Computed values

[PBE0-D3(BJ)//ωB97X-D3(BJ)] gas-phase dissociative electron attachment e⁻ + AlMe(NMe2)2 → Al(NMe2)2 + CH3⁻ (remark: not checked against measurements): Eth (thermochemical, 0 K) = 3.53 eV
[RPBE at r2SCAN's lattice] baddeleyite-type HfO₂, defect pair of zirconium at the hafnium position and an interstitial nitrogen atom, charge state -1, 3-fold coordinated O site, C1 symmetry: N-O bond distance at the defect site = 1.515 angstrom
[r2SCAN+rVV10] a shorted capacitor of wurtzite GaN (0001) between Zr(0001) electrodes, 8 cation planes thick, hcp Zr strained to fit the film, single domain, planes counted from the interface that the polarization points away from (remark: not checked against measurements; an electrode reconstructed; an interface reacted): out-of-plane component of the cation–anion relative polar displacement for cation layer 7 = 0.69 angstrom, out-of-plane component of the cation–anion relative polar displacement for cation layer 8 = -3.57 angstrom
[scalar-relativistic r2SCAN] free pair of neutral bromine and silver atoms, lowest state identified, negative values mean the silver end is negative: dipole at 2.2 Å internuclear separation = 4.55 D
[RPBE-D3//r2SCAN+rVV10] SO₂-adsorbed α-quartz SiO₂ (0001) surface, 9.7 geminal silanol groups/nm², non-dissociative adsorption, θ = 0.70 nm⁻² (remark: the same calculation in r2SCAN+rVV10 missed its lab check): E_ads (negative for stable adsorption) = -0.19 eV
[rev-vdW-DF2] the reaction CH3NC(CH3)NCH2* + O* → CH3NC(CH3)NCH* + OH* on Ru(10-15) (remark: this method missed its lab check): transition-state energy relative to the separately adsorbed reactants = 1.71 eV
[ωB97M-V/SMD//B3LYP-D4] Si(NH₂)F₂-NHSiH₃ (silicon nitride cluster model) + H₃PO₄ in water at the first intermediate of Si-N cleavage, 3 further explicit waters, etchant at 1 mol/L, associative path; at this point: adduct: Wiberg bond index of the Si–N bond to the leaving group = 0.81, IAO partial charge of the central Si = 1.91 e, intrinsic atomic orbital (IAO) charge of the departing nitrogen = -1.19 e, Wiberg bond order (WBO) of the new silicon–oxygen bond = 0.61
[transition-state theory on optB88-vdW//r2SCAN+rVV10 (no better than guessing on published processes)] bare TiN(100) versus amorphous SiO₂ with 4.1 OH per nm², initial uptake of bis(tert-butylimido)bis(dimethylamido)molybdenum after the inhibitor (dimethylamino)trimethylsilane (100 Pa; a full layer wherever it stays), precursor partial pressure 10 Pa (remark: r2SCAN+rVV10 missed its lab check on sticking probabilities; first steps on ideal surfaces, not a film's selectivity; one patch of a glass that a learned potential made; the slab has a lower form; this approach missed its lab check on selectivity; uptake on SiO2 is rough; uptake on TiN(100) may be too high): log10 of the uptake rate ratio, TiN(100) versus SiO₂, 150 °C = 26.7, log10 of the uptake rate ratio, TiN(100) versus SiO₂, 250 °C = 23.9
[LAK on r2SCAN geometries] amorphous In-Ga-Zn-O (In:Ga:Zn = 2:1:1), O atom (bonded to 3 In and 1 Ga; 3.15 Å from the defect) at an O vacancy holding one H (charge +1; as H on metal; the missing O was bonded to 2 Ga and 1 Zn; nearest metals Ga at 1.9 Å, Zn at 1.9 Å, Ga at 2.4 Å, Ga at 2.4 Å and Ga at 3.4 Å) (remark: such values missed their lab check; a learned potential made the glass): ¹⁷O quadrupolar coupling constant C_Q = -2.07 MHz
[r2SCAN with HSE06 band edges] Si-I, tellurium at a substitutional site (remark: a further charge may be stable): maximum stable charge state = 2 e, minimum stable charge q_min = 0.00 e
[HSE06 on r2SCAN geometries] amorphous InGaZnO4 (cooled at 270 K/ps), O atom (bonded to 3 In and 1 Ga at 1.87 to 2.38 Å), defect-free, quenched sample 7 (remark: such values missed their lab check; a learned potential made the glass): ¹⁷O quadrupolar coupling constant C_Q = 3.01 MHz
[HSE] Gd-doped wurtzite AlN with Gd on 16.7% of cation sites, zero pressure, one Al₄₀Gd₈N₄₈ SQS (remark: this method missed its lab check; 4f levels left out): calculated electronic band gap (counting any defect levels) = 4.45 eV